Calculated properties

We ran DFT (r2SCAN) on Au$_{4}$La$_{2}$SbSn [#164] and found that its N(E$_{F}$) is 0.36 per eV per atom.